Q: What does HSE06 + one-dimensional multiphonon theory give for Ge on the P site in InP (M_tot = 1 μ_B at q = 0, M_tot = 0 μ_B at q = -1) (remark: other routes probably dominate; such values missed their lab check badly, and real capture can be far faster)?
A: The direct MPE electron capture cross section at room temperature (initial charge 0) is 8.4e-24 cm², the direct MPE electron capture cross section at 450 K (initial charge 0) is 6.4e-22 cm², the direct multiphonon rate coefficient for electron capture at room temperature into the defect with initial charge q = 0 is 3.5e-16 cm³/s and the Ea of the electron capture cross section around 300 K, defect initially in charge state 0 is 0.31 eV.

Task: estimate the HSE06 + one-dimensional multiphonon theory result for Ir on Ga's site in beta-Ga2O3 in C2/m (on the Ga site with 6 O neighbours at a mean 2.00 Å, net spin 1 μB at charge +1 and 0 μB at charge 0) (remark: the host also self-traps holes; such values missed their lab check badly, and real capture can be far faster).
Answer: σp (direct multiphonon, 300 K, q = 0) 9.7e-22 cm², σp (direct multiphonon, 150 K, q = 0) 3.5e-22 cm², σp (direct multiphonon, 450 K, q = 0) 4.8e-21 cm², Cp (300 K, direct multiphonon capture, defect charge q = 0 before capture) 5.9e-15 cm³/s and local Arrhenius activation energy of the cross-section for capturing a hole at charge 0, near 300 K 0.08 eV

Task: estimate the r²SCAN + one-dimensional multiphonon theory with HSE06 coupling result for Cr on the Sn site in rutile SnO2 (M_tot = 2 μ_B at q = 0, M_tot = 3 μ_B at q = -1) (remark: other routes probably dominate; such values missed their lab check badly, and real capture can be far faster).
Answer: direct MPE electron capture cross section at room temperature (initial charge 0) 2.2e-19 cm² and σp (direct multiphonon, 300 K, q = -1) 9.7e-15 cm²

Task: estimate the HISS + one-dimensional multiphonon theory with HSE06 coupling result for N on the C site complexed with a vacancy on the C sublattice in 4H-SiC (h and k C sites, moment 0 μB for q = +1 and 1 μB for q = 0, metastable structure for q = +1) (remark: other routes probably dominate; such values missed their lab check badly, and real capture can be far faster).
Answer: σp (direct multiphonon, 300 K, q = 0) 5.1e-21 cm²

Q: What does DD-r²SCAN + one-dimensional multiphonon theory with HSE06 coupling give for Si on the Hf site complexed with a vacancy on the O sublattice in monoclinic HfO2 (3-fold Hf-coordinated O site, mean distance 2.08 Å, total magnetic moment 0 μB for q = -2 and 1 μB for q = -3, metastable configuration for q = -2) (remark: it has rearranged away from the named sites; a lower electronic state was found; one charge is never the lowest (negative U); from an extrapolated curve; such values missed their lab check badly, and real capture can be far faster)?
A: The direct MPE electron capture cross section at room temperature (initial charge -2) is 6.6e-19 cm².

Q: What does HSE06 + one-dimensional multiphonon theory give for Cd on the Ga site complexed with Zn on the Ga site in GaN (M_tot = 1 μ_B at q = -1, M_tot = 0 μ_B at q = -2, metastable state at q = -2) (remark: the pair isn't bound at some charges; from an extrapolated curve; other routes probably dominate; such values missed their lab check badly, and real capture can be far faster)?
A: The σp (direct multiphonon, 300 K, q = -2) is 5e-17 cm², the σp (direct multiphonon, 150 K, q = -2) is 5e-17 cm², the σp (direct multiphonon, 450 K, q = -2) is 8.5e-17 cm², the Cp (300 K, direct multiphonon capture, defect charge q = -2 before capture) is 5e-10 cm³/s and the local Arrhenius activation energy of the cross-section for capturing a hole at charge -2, near 300 K is 0.02 eV.

Q: What does HSE06 + one-dimensional multiphonon theory give for Li on Zn's site next to Si on Ga's site in InGaZnO4 in P2/m (with its cations ordered, net spin 1 μB at charge +1 and 0 μB at charge 0) (remark: other routes probably dominate; such values missed their lab check badly, and real capture can be far faster)?
A: The direct MPE electron capture cross section at room temperature (initial charge +1) is 7.1e-20 cm², the direct MPE electron capture cross section at 150 K (initial charge +1) is 9.2e-21 cm², the direct MPE electron capture cross section at 450 K (initial charge +1) is 3.9e-19 cm², the direct multiphonon rate coefficient for electron capture at room temperature into the defect with initial charge q = +1 is 1.6e-12 cm³/s and the Ea of the electron capture cross section around 300 K, defect initially in charge state +1 is 0.10 eV.

Task: estimate the HSE06 + one-dimensional multiphonon theory result for Co on the Mg site in MgO (M_tot = 0 μ_B at q = +1, M_tot = 1 μ_B at q = 0, metastable state at q = 0) (remark: the spin is unsure; a lower electronic state was found; a real capture probably passes through an excited state; from an extrapolated curve; other routes probably dominate; such values missed their lab check badly, and real capture can be far faster).
Answer: direct MPE electron capture cross section at room temperature (initial charge +1) 9.9e-23 cm², direct MPE electron capture cross section at 150 K (initial charge +1) 7.6e-23 cm², direct MPE electron capture cross section at 450 K (initial charge +1) 3.2e-22 cm², direct multiphonon rate coefficient for electron capture at room temperature into the defect with initial charge q = +1 1.9e-15 cm³/s and Ea of the electron capture cross section around 300 K, defect initially in charge state +1 0.05 eV

Q: What does r²SCAN + one-dimensional multiphonon theory with HSE06 coupling give for Be on the Zr site in m-ZrO2 (M_tot = 1 μ_B at q = -1, M_tot = 0 μ_B at q = -2) (remark: it has rearranged away from the named sites; one charge is never the lowest (negative U); the host also self-traps holes; from an extrapolated curve; near or past the s-wave limit, so it only shows fast capture; such values missed their lab check badly, and real capture can be far faster)?
A: The σp (direct multiphonon, 300 K, q = -2) is 6.3e-14 cm².

Q: What does r²SCAN + one-dimensional multiphonon theory with HSE06 coupling give for Ge on Zn's site in zinc-blende ZnS in F-43m (net spin 0 μB at charge +2 and 1 μB at charge +1) (remark: from an extrapolated curve; other routes probably dominate; such values missed their lab check badly, and real capture can be far faster)?
A: The direct MPE electron capture cross section at room temperature (initial charge +2) is 8.9e-16 cm².

Task: estimate the r²SCAN + one-dimensional multiphonon theory with HSE06 coupling result for F on the O site in tetragonal HfSiO4 in I4_1/amd (M_tot = 1 μ_B at q = 0, M_tot = 0 μ_B at q = -1) (remark: one charge is never the lowest (negative U); other routes probably dominate; such values missed their lab check badly, and real capture can be far faster).
Answer: σp (direct multiphonon, 300 K, q = -1) 7.3e-24 cm²

Q: What does HSE06 + one-dimensional multiphonon theory give for vanadium on the Y site in cubic Y2O3 in Ia-3 (Y site in a shell of 6 O, mean radius 2.28 Å, charge states +2 and +1 with net moments of 0 μB and 1 μB respectively) (remark: from an extrapolated curve; other routes probably dominate; such values missed their lab check badly, and real capture can be far faster)?
A: The direct MPE electron capture cross section at room temperature (initial charge +2) is 9.4e-23 cm², the direct MPE electron capture cross section at 150 K (initial charge +2) is 3.2e-24 cm², the direct MPE electron capture cross section at 450 K (initial charge +2) is 2.7e-21 cm², the direct multiphonon rate coefficient for electron capture at room temperature into the defect with initial charge q = +2 is 1.5e-15 cm³/s and the Ea of the electron capture cross section around 300 K, defect initially in charge state +2 is 0.19 eV.

Task: estimate the DD-r²SCAN + one-dimensional multiphonon theory with HSE06 coupling result for Hf on the Ga site in GaP (M_tot = 1 μ_B at q = 0, M_tot = 2 μ_B at q = -1) (remark: such values missed their lab check badly, and real capture can be far faster).
Answer: direct MPE electron capture cross section at room temperature (initial charge 0) 1.6e-16 cm²

Task: estimate the HISS + one-dimensional multiphonon theory with HSE06 coupling result for Mg on B's site in BN in F-43m (net spin 1 μB at charge 0 and 0 μB at charge -1) (remark: from an extrapolated curve; near or past the s-wave limit, so it only shows fast capture; such values missed their lab check badly, and real capture can be far faster).
Answer: σp (direct multiphonon, 300 K, q = -1) 5.5e-13 cm²

Q: What does DD-r²SCAN + one-dimensional multiphonon theory with HSE06 coupling give for Sc on the Hf site complexed with a vacancy on the O sublattice in ordered Hf0.5Zr0.5O2 in Pc (O site, CN = 2 Hf + 2 Zr, ⟨d⟩ = 2.19 Å, M = 0 μB (q = -1) and 1 μB (q = -2)) (remark: the pair isn't bound at some charges; from an extrapolated curve; such values missed their lab check badly, and real capture can be far faster)?
A: The direct MPE electron capture cross section at room temperature (initial charge -1) is 4.6e-16 cm².

Task: estimate the HSE06 + one-dimensional multiphonon theory result for Te on the As site complexed with a vacancy on the Ga sublattice in GaAs (M_tot = 2 μ_B at q = 0, M_tot = 1 μ_B at q = -1) (remark: from an extrapolated curve; such values missed their lab check badly, and real capture can be far faster).
Answer: σp (direct multiphonon, 300 K, q = -1) 6.8e-14 cm², σp (direct multiphonon, 150 K, q = -1) 3.2e-14 cm², σp (direct multiphonon, 450 K, q = -1) 8.5e-14 cm², Cp (300 K, direct multiphonon capture, defect charge q = -1 before capture) 1e-06 cm³/s and local Arrhenius activation energy of the cross-section for capturing a hole at charge -1, near 300 K 0.02 eV

Q: What does HSE06 + one-dimensional multiphonon theory give for F on the O site complexed with a H interstitial in α-quartz SiO2 (M_tot = 0 μ_B at q = +2, M_tot = 1 μ_B at q = +1, metastable state at q = +1) (remark: one charge is never the lowest (negative U); the pair isn't bound at some charges; the carrier changes its orbital on the way; one vibration describes it poorly; from an extrapolated curve; near or past the s-wave limit, so it only shows fast capture; such values missed their lab check badly, and real capture can be far faster)?
A: The direct MPE electron capture cross section at room temperature (initial charge +2) is 1.7e-12 cm², the direct MPE electron capture cross section at 150 K (initial charge +2) is 3.7e-12 cm², the direct MPE electron capture cross section at 450 K (initial charge +2) is 1.1e-12 cm², the direct multiphonon rate coefficient for electron capture at room temperature into the defect with initial charge q = +2 is 2.9e-05 cm³/s and the Ea of the electron capture cross section around 300 K, defect initially in charge state +2 is -0.03 eV.

Task: estimate the HISS + one-dimensional multiphonon theory with HSE06 coupling result for S on a lattice site complexed with an O interstitial in Si (M_tot = 0 μ_B at q = +2, M_tot = 1 μ_B at q = +1) (remark: such values missed their lab check badly, and real capture can be far faster).
Answer: σp (direct multiphonon, 300 K, q = +1) 3.9e-20 cm²

Task: estimate the HISS + one-dimensional multiphonon theory with HSE06 coupling result for K on the Al site in AlN (M_tot = 0 μ_B at q = 0, M_tot = 1 μ_B at q = -1) (remark: the spin is unsure; may be a broken-symmetry spin state; from an extrapolated curve; other routes probably dominate; depends on where the coupling is taken; such values missed their lab check badly, and real capture can be far faster).
Answer: σp (direct multiphonon, 300 K, q = -1) 2.9e-17 cm²

Task: estimate the r²SCAN + one-dimensional multiphonon theory with HSE06 coupling result for Co on La's site in hexagonal La2O3 in P-3m1 (net spin 4 μB at charge 0 and 3 μB at charge -1) (remark: the host also self-traps holes; from an extrapolated curve; other routes probably dominate; such values missed their lab check badly, and real capture can be far faster).
Answer: σp (direct multiphonon, 300 K, q = -1) 7.2e-17 cm²

Task: estimate the r²SCAN + one-dimensional multiphonon theory with HSE06 coupling result for Pd on a lattice site in cubic C in Fd-3m (M_tot = 0 μ_B at q = +2, M_tot = 1 μ_B at q = +1) (remark: the carrier changes its orbital on the way; other routes probably dominate; such values missed their lab check badly, and real capture can be far faster).
Answer: σp (direct multiphonon, 300 K, q = +1) 2.3e-20 cm²

Task: estimate the DD-r²SCAN + one-dimensional multiphonon theory with HSE06 coupling result for As on the O site in bixbyite In2O3 (M_tot = 1 μ_B at q = +2, M_tot = 0 μ_B at q = +1) (remark: it has rearranged away from the named sites; one charge is never the lowest (negative U); other routes probably dominate; such values missed their lab check badly, and real capture can be far faster).
Answer: direct MPE electron capture cross section at room temperature (initial charge +2) 3.7e-16 cm²

Task: estimate the HISS + one-dimensional multiphonon theory with HSE06 coupling result for Ge on the Cd site in CdTe (M_tot = 1 μ_B at q = +1, M_tot = 0 μ_B at q = 0) (remark: from an extrapolated curve; other routes probably dominate; such values missed their lab check badly, and real capture can be far faster).
Answer: direct MPE electron capture cross section at room temperature (initial charge +1) 2e-17 cm²

Q: What does r²SCAN + one-dimensional multiphonon theory with HSE06 coupling give for Pt on the Al site in corundum (Al2O3) (M_tot = 1 μ_B at q = -2, M_tot = 0 μ_B at q = -3) (remark: one charge is never the lowest (negative U); depends on where the coupling is taken; such values missed their lab check badly, and real capture can be far faster)?
A: The direct MPE electron capture cross section at room temperature (initial charge -2) is 4.7e-21 cm².

Task: estimate the r²SCAN + one-dimensional multiphonon theory with HSE06 coupling result for Sc on Ce's site in ceria (CeO2) in Fm-3m (net spin 2 μB at charge +1 and 1 μB at charge 0) (remark: the same atoms are lower as another defect; the carrier changes its orbital on the way; from an extrapolated curve; such values missed their lab check badly, and real capture can be far faster).
Answer: σp (direct multiphonon, 300 K, q = 0) 2e-16 cm²